Simulation summary

crystal  symmetry  case  functional  remark  result
NiAl  Pm-3m  randomly placed Ta atoms on Al sites, 6.1 per 100 lattice sites, or 12% of the Al sites, begun with parallel moments  PBEsol  -  rough share of the projected density of states at the Fermi level (on Ni) 77 %; rough share of the projected density of states at the Fermi level (on Al) 6 %; rough share of the projected density of states at the Fermi level (on Ta) 17 %
bixbyite In2O3  Ia-3  Re on In's site, on the In site with 6 O neighbours at a mean 2.19 Å, net spin 1 μB at charge +3 and 2 μB at charge +2  DD-r²SCAN  such values missed their lab check  vertical emission energy if radiative (electron capture at charge +3) 0.56 eV; vertical photoionization energy (electron release from charge +2) 2.69 eV
Co  P6<sub>3</sub>/mmc, no. 194  pulled along [0001] under a steady isostatic pressure of 8 GPa, otherwise free to deform, stress and strain zeroed after pressurization  PBEsol  past the first instability in PBEsol  true tensile stress (at 12.5% tensile strain) 38.5 GPa; true tensile stress (at 15% tensile strain) 42.3 GPa; true tensile stress (at 17.5% tensile strain) 45.0 GPa; true tensile stress (at 20% tensile strain) 46.7 GPa; true tensile stress (at 22.5% tensile strain) 47.7 GPa; true tensile stress (at 25% tensile strain) 48.1 GPa
amorphous In-Ga-Zn-O (In:Ga:Zn = 2:2:1)  -  mean spectrum of 8 random O atoms, quenched, defect-free, sample ID 5, 1 eV broadening applied, energy calibrant: measured ZnO peak  r²SCAN with a full core hole  not checked against measurements; a learned potential made the glass  peak cross-section of the O K-edge absorption (the only peak) 1.01 Mb
gas-phase dissociation Sc(NH2)(NEtMe)2 → Sc(NH2)(NEtMe) + NEtMe  -  -  ωB97M-V//ωB97X-D3(BJ)  not checked against measurements  bond dissociation energy at 0 K 3.73 eV
Rh(111) surface carrying 4.0 adsorbed nitrogen atoms per nm², with no termination before adsorption  -  0.75 nm² supercell  r²SCAN+rVV10  its electronic state is in doubt; r2SCAN+rVV10's magnetism here may be an artefact  number of broken back bonds in the cell 0
an adlayer of CH3O on Ir(100)  -  1.19 nm² cell  rev-vdW-DF2  -  mean formation energy per adsorbate (8.4 per nm², against CH4(g), H2O(g) and H2(g)) 0.92 eV; mean formation energy per adsorbate (10.1 per nm², against CH4(g), H2O(g) and H2(g)) 1.16 eV
HfZrO<sub>4</sub>  Pc, no. 7  Y<sub>Hf</sub> center, polar orthorhombic phase, Hf and Zr in alternate (001) planes, charge +1, spin 1, about C1 symmetry, nucleus: Hf with 7 O at 2.01 to 2.20 Å, 2.2 Å from the atom with the most spin  r²SCAN on HSE06 geometries  a lower, rearranged state exists; the defect's images may have set the spin's place  net spin on the atom (in its Voronoi cell) -0.021 electrons
gaseous GeOBr2  -  name: dibromooxogermanium  binary-encounter-Bethe (BEB) theory on G0W0 levels//ωB97X-D3(BJ)  this method missed its lab check  peak total electron-impact ionization cross section 12.6 Å²
GaF3(01-12) at its sixfold site  -  ligand transfer F* + SiCl2(CH3)2 → Cl* + SiFCl(CH3)2, which hands Cl to a top Ga atom (originally bonded to 6 F), 2.01 nm² cell  RPBE//r²SCAN+rVV10  not checked against measurements  adsorption energy before reaction (negative if bound) 0.13 eV; reaction energy (from the separated reactants to the separated products) -0.53 eV; reaction energy (from the separated reactants to the adsorbed products, before desorption) -0.58 eV; desorption energy of the gaseous product 0.05 eV
amorphous In-Ga-Zn-O (In:Ga:Zn = 1:3:6)  -  O atom (bonded to 2 In and 2 Zn; 2.47 Å from the defect) at an O vacancy holding two H (charge 0; as two H on metals; the missing O was bonded to 3 In and 1 Zn; nearest metals Zn at 2.3 Å, In at 2.3 Å, In at 2.4 Å, In at 2.5 Å and In at 3.0 Å)  r2SCAN  such values missed their lab check; a learned potential made the glass  quadrupole coupling C_Q of ¹⁷O -2.76 MHz; field-gradient asymmetry η 0.72
C  Fd-3m, no. 227  Li<sub>C</sub> center, charge +1, spin 1, about C3v symmetry, nucleus: C with 4 C at 1.47 to 1.55 Å, 1.47 Å from the atom with the most spin, mean of 6 alike  r²SCAN on HSE06 geometries  may be spin-contaminated  net spin on the atom (in its Voronoi cell) 0.004 electrons
anatase cell of 16 TiO<sub>2</sub> units with 3 V and 1 Li occupying Ti positions  -  most stable arrangement identified, cell fully relaxed at 0 GPa  LDA  the same calculation in r2SCAN+rVV10 missed its lab check; these methods wrongly put other TiO2 phases below rutile  energy relative to the rutile phase -28.5 meV per formula unit
reactant complex of the gas-phase protolysis Ir(acac)3 + CH3OH → Ir(CH3O)(acac)2 + Hacac  -  singlet; Hacac: acetylacetone (enol), acac: acetylacetonate  PW6B95-D3(BJ)//ωB97X-D3(BJ)  not checked against measurements  enthalpy at 298 K relative to the separated reactants -33.7 kJ/mol
sublimation 1/2 Er2(OtBu)2(C5H5)4(s) → ErC14H19O(g)  -  molecular crystal, space group P21/c, Z = 2 in the primitive cell  rev-vdW-DF2  this method missed its lab check on differences between like compounds; this functional's sublimation energies depend on the pseudopotentials  static sublimation energy (no vibrations) 186.2 kJ/mol; sublimation enthalpy at 298 K 176.8 kJ/mol
pristine Ru(0001) slab  -  band of the Ru-C stretch of C bonded to O and Ru (one mode per cell) at the reacting site after the step Ni(CO)4 → Ni(CO)3* + CO*, 1.0 nm² surface cell  r²SCAN+rVV10  such values missed their lab check in r2SCAN+rVV10; the product may have lower forms  harmonic wavenumber 476 cm-1
Ge(100)-(2×1) slab, one OH plus one H per dimer, every OH on the same row side, after Cl substitution of 1.6 OH per square nanometre  -  1.28 nm² supercell  r²SCAN+rVV10  from a provisional projection  mean Cl-Ge ICOHP (added Cl bonded to 1 Ge) -6.04 eV; mean Cl-Ge bond order ICOBI (added Cl bonded to 1 Ge) 0.85
amorphous InGaO_x (In/Ga = 3/1)  -  In atom (bonded to 7 O at 2.09 to 2.35 Å), defect-free, melt-quenched sample 6  r2SCAN  such values missed their lab check, which had only other elements; a learned potential made the glass  quadrupole coupling C_Q of ¹¹⁵In -186 MHz; field-gradient asymmetry η 0.62
the reaction Al(N(CH3)2)(dmap)* → Al(N(CH3)2)* + dmap* on Al/Cu-terminated θ-CuAl2(101)  -  dmap: 1-dimethylamino-2-propoxide  rev-vdW-DF2  this method missed its lab check; DFT didn't follow the whole path  activation barrier from the adsorbed reactant 1.48 eV
SiH<sub>2</sub>CH<sub>2</sub>CHCH<sub>2</sub>* → CH<sub>2</sub>CHCH<sub>2</sub>* + SiH<sub>2</sub>* step on the Ni/Si-terminated NiSi(010) slab (bulk axes ordered b < a < c)  -  -  RPBE//rev-vdW-DF2  not checked against measurements  reaction energy (each species adsorbed separately) -0.02 eV
NbP  I4<sub>1</sub>md, no. 109  unsupported (112) film with a thickness of 1.09 nm, made, thickness: 10 atomic layers, termination: asymmetric (Nb on top), adsorbate: N (ordered, top side only), coverage: 3.4 atoms/nm²  r2SCAN  magnetic here, unlike the bulk, perhaps spuriously; functionals differ widely on its moments  density of states at the Fermi level (per atom of the conductor) 0.388 states/(eV atom)
the gas-phase dissociative ionization e⁻ + NbCl5(NMe3) → NbCl4(NMe3)⁺ + Cl + 2 e⁻  -  -  r²SCAN-D4//ωB97X-D3(BJ)  not checked against measurements  thermochemical threshold energy at 0 K 9.93 eV
low-density a-InGaZnO<sub>4</sub> model with ρ = 5.24 g·cm⁻³  -  Zn atom (bonded to 4 O; 3.41 Å from the defect) at interstitial H (charge +1; as a hydroxyl; nearest metals Zn at 2.5 Å, Zn at 2.6 Å, Ga at 3.3 Å, Zn at 3.4 Å and In at 3.4 Å)  HSE06 on r²SCAN geometries  such values missed their lab check; a learned potential made the glass; includes a lasting rearrangement of the glass  quadrupole coupling C_Q of ⁶⁷Zn 29.5 MHz
aqueous cleavage of the Ge-O bond of Ge(GeH3)(OH)2-OGeH3 (a cluster model of germanium's native oxide) by H2O2 (keeping its O-O bond)  -  associative pathway, 3 additional explicit waters, etchant concentration 1 mol/L  ωB97M-V/C-PCM//B3LYP-D4  this method missed its lab check  Gibbs energy of the reactant complex relative to the separated reactants (25 °C) 19.1 kJ/mol; Gibbs energy of the first intermediate relative to the separated reactants (adduct, 25 °C) 76.3 kJ/mol; Gibbs energy of the second intermediate relative to the separated reactants (adduct, 25 °C) 37.0 kJ/mol; Gibbs energy of the product complex relative to the separated reactants (25 °C) 29.4 kJ/mol